First-principles data

* layered hexagonal (held flat) GaN with Mg on 16.7% of the cation sites and Ti on 16.7% of the cation sites, stress-free, one quasi-random Ga32Mg8Ti8N48 cell: r2SCAN+rVV10 average effective coordination number of N 4.1, d_mean(N), bond length 1.993 Å
* La-substituted wurtzite Al0.75Sc0.25N (16.7% cation-site substitution), (0001) film, equibiaxial strain +2%, one SQS realization, cell contents Al28Sc12La8N48: r2SCAN+rVV10 average effective coordination number of N 3.4, d_mean(N), bond length 1.986 Å
* wurtzite Al0.67Sc0.33N with 2.08% Ca on the cation sublattice and 2.08% O on the anion sublattice, zero external stress, random alloy modelled by one Al31Sc16CaN47O SQS: r2SCAN+rVV10 average effective coordination number of N 3.8, d_mean(N), bond length 1.949 Å, average effective coordination number of O 3.3, d_mean(O), bond length 1.981 Å
* In-substituted wurtzite Ga0.75Sc0.25N (12.5% cation-site substitution), zero external stress, random alloy modelled by one Ga30Sc12In6N48 SQS: r2SCAN+rVV10 average effective coordination number of N 3.9, d_mean(N), bond length 1.999 Å
* niobium- and nitrogen-doped tetragonal HfO2 (space group P42/nmc) with Nb on 12.5% of the cation sites and N on 6.25% of the anion sites, zero external stress, random alloy modelled by one Hf28Nb4O60N4 SQS: r2SCAN+rVV10 average effective coordination number of N 2.6, d_mean(N), bond length 2.015 Å
* h-BN-like Al0.83Sc0.17N with 4.17% Lu substitution on the cation sublattice, layers constrained to be planar, zero external stress, random alloy modelled by one Al38Sc8Lu2N48 SQS: r2SCAN+rVV10 average effective coordination number of N 4.5, d_mean(N), bond length 1.990 Å
* wurtzite GaN with Ca on 25% of the cation sites and Sn on 25% of the cation sites, stress-free, one quasi-random Ga24Ca12Sn12N48 cell: r2SCAN+rVV10 average effective coordination number of N 3.5, d_mean(N), bond length 2.025 Å
* wurtzite-type AlN with magnesium substituted on 16.7% and hafnium on 16.7% of the cation sites, (0001) film, equibiaxial strain -3%, one SQS realization, cell contents Al32Mg8Hf8N48: r2SCAN+rVV10 average effective coordination number of N 3.8, d_mean(N), bond length 1.917 Å
* B-substituted wurtzite Al0.67Sc0.33N (16.7% cation-site substitution), (0001) film, equibiaxial strain -2%, one SQS realization, cell contents Al24Sc16B8N48: r2SCAN+rVV10 average effective coordination number of N 2.8, d_mean(N), bond length 1.773 Å
* rocksalt-structured AlN with 4.17% of its cation sites taken by Ca and 2.08% by Ta, zero external stress, random alloy modelled by one Al45Ca2TaN48 SQS: r2SCAN+rVV10 average effective coordination number of N 5.9, d_mean(N), bond length 2.035 Å
* wurtzite-type AlN with strontium substituted on 12.5% and germanium on 12.5% of the cation sites, zero external stress, random alloy modelled by one Al36Sr6Ge6N48 SQS: r2SCAN+rVV10 average effective coordination number of N 3.5, d_mean(N), bond length 1.903 Å
* wurtzite-type GaN with magnesium substituted on 16.7% and zirconium on 16.7% of the cation sites, (0001) film, equibiaxial strain +2%, one SQS realization, cell contents Ga32Mg8Zr8N48: r2SCAN+rVV10 average effective coordination number of N 3.9, d_mean(N), bond length 2.005 Å
* layered hexagonal (held flat) GaN with Sr on 12.5% of the cation sites and Ti on 12.5% of the cation sites, stress-free, one quasi-random Ga36Sr6Ti6N48 cell: r2SCAN+rVV10 average effective coordination number of N 3.4, d_mean(N), bond length 1.973 Å
* wurtzite-type AlN with magnesium substituted on 8.33% and zirconium on 8.33% of the cation sites, (0001) film, equibiaxial strain +2%, one SQS realization, cell contents Al40Mg4Zr4N48: r2SCAN+rVV10 average effective coordination number of N 3.9, d_mean(N), bond length 1.933 Å
* rocksalt-structured GaN with 25% of its cation sites taken by Ca and 12.5% by Ta, zero external stress, random alloy modelled by one Ga30Ca12Ta6N48 SQS: r2SCAN+rVV10 average effective coordination number of N 3.9, d_mean(N), bond length 2.067 Å
* zinc blende GaN with Mg on 8.33% of the cation sites and Si on 8.33% of the cation sites, stress-free, one quasi-random Ga40Mg4Si4N48 cell: r2SCAN+rVV10 average effective coordination number of N 3.8, d_mean(N), bond length 1.925 Å